Q: What does SOGGA give for Sr<sub>4</sub>SbAsBr<sub>2</sub> in I-4m2, tetragonal (remark: doubtful)?
A: The mean electronic dielectric constant ε<sub>∞</sub> is 7.254 and the static refractive index n(0) averaged over directions is 2.693.

Task: estimate the SOGGA result for Cs<sub>4</sub>HBr<sub>3</sub> in Cmmm, orthorhombic.
Answer: mean electronic dielectric constant ε<sub>∞</sub> 2.662 and static refractive index n(0) averaged over directions 1.631

Task: estimate the SOGGA result for CaHgO<sub>2</sub> in P6<sub>3</sub>/mmc, hexagonal.
Answer: mean electronic dielectric constant ε<sub>∞</sub> 4.238, static refractive index n(0) averaged over directions 2.058 and optical birefringence (extraordinary minus ordinary) 0.305

Q: What does r2SCAN give for Ti<sub>2</sub>N<sub>2</sub>O in Cmc2<sub>1</sub>, orthorhombic?
A: The mean electronic dielectric constant ε<sub>∞</sub> is 5.519 and the static refractive index n(0) averaged over directions is 2.349.

Q: What does PBEsol give for Cs3Bi3S3TeSe2 in Cm (remark: doubtful)?
A: The mean electronic dielectric constant ε<sub>∞</sub> is 9.070 and the static refractive index n(0) averaged over directions is 3.012.

Q: What does r2SCAN give for CsUO<sub>3</sub>Br in P2<sub>1</sub>/m, monoclinic?
A: The mean electronic dielectric constant ε<sub>∞</sub> is 3.450 and the static refractive index n(0) averaged over directions is 1.857.

Task: estimate the r²SCAN+D3(BJ)-ATM result for LuGaO<sub>3</sub> in R-3c, rhombohedral.
Answer: mean electronic dielectric constant ε<sub>∞</sub> 4.247, static refractive index n(0) averaged over directions 2.061 and optical birefringence (extraordinary minus ordinary) -0.069

Task: estimate the PBEsol result for strontium zinc oxide in Cmcm, orthorhombic.
Answer: mean electronic dielectric constant ε<sub>∞</sub> 4.301 and static refractive index n(0) averaged over directions 2.074